At the RPBE on rescaled r²SCAN geometries level, one argon atom captured by a single vacancy in molybdenum (Mo) [Im-3m] (1 bar Ar, equilibrium vacancies, compound phases excluded) (remark: not checked against measurements) shows a base-10 logarithm of the solid solubility of argon at 100 °C in atoms per matrix atom of -120.1, a base-10 logarithm of the solid solubility of argon at 400 °C in atoms per matrix atom of -69.3 and a base-10 logarithm of the solid solubility of argon at 800 °C in atoms per matrix atom of -45.7.